First-principles data

- an isolated pair of neutral Mg and V atoms, lowest electronic state found, classical scattering by the repulsive part of the potential, by centre-of-mass energy: scalar-relativistic MP2 (remark: not checked against measurements; less sure, as one determinant describes the pair poorly) momentum-transfer cross section (at 100 eV) 3.03 Å², momentum-transfer cross section (at 300 eV) 1.63 Å², momentum-transfer cross section (at 1000 eV) 0.729 Å², momentum-transfer cross section (at 3000 eV) 0.327 Å²
- HF + Si(OH)2(OSiH3)2 reaction yielding SiH3(OH) + SiF(OH)2(OSiH3) in water, in pure water, 1 M undissociated molecules, continuum solvation only: ωB97M-V/SMD//B3LYP-D4 (remark: checked against only a few measurements; the continuum hydrates HF too weakly) Gibbs energy of reaction at 25 °C -26.8 kJ/mol, electronic energy of reaction -21.8 kJ/mol
- dissociation step *Ru(CO)4 → *Ru(CO)3 + *CO on H/Ru(0001) with 3.9 H atoms per nm² already on the surface, supercell area of 1.02 nm²: harmonic transition-state theory on RPBE//rev-vdW-DF2 (remark: the search may have missed a lower arrangement of the layer; an earlier saddle may be higher; may be too fast, as any rise to the separated fragments isn't counted) log10 of the reaction probability per collision from the gas (300 °C, if the layer doesn't block it) 0.0
- MeCpH adsorbed on α-cristobalite SiO2(101) with 4.9 single silanols per nm², coverage 0.61 per nm², intact: RPBE-D3//r2SCAN+rVV10 (remark: the same calculation in r2SCAN+rVV10 missed its lab check) adsorption energy (negative if bound) -0.61 eV